{"formula": "tetragonal K5Sr2Sb3", "sg": "I4/mmm, no. 139", "xc": "PBE+D4", "me* [m_e]": 0.16}
{"formula": "BaSrHf2O6", "sg": "I-42m", "xc": "DFT-PBE", "remark": "doubtful", "harmonic mean of the directional hole effective masses [m_e]": 2.027}
{"formula": "orthorhombic Ta2NbCN2", "sg": "Amm2, no. 38", "xc": "DFT-PBEsol", "volume per atom [Å3/atom]": 11.4}
{"formula": "In2GaSb3", "sg": "Pm", "xc": "DFT-r2SCAN", "average nearest-neighbor distance around Ga (CN = 4) [Å]": 2.700}